Simulation summary

r2SCAN run on ordered AgSe₀.₅S₁.₅ (Cc, No. 9) finished: formation energy from the elements = -0.01 eV/atom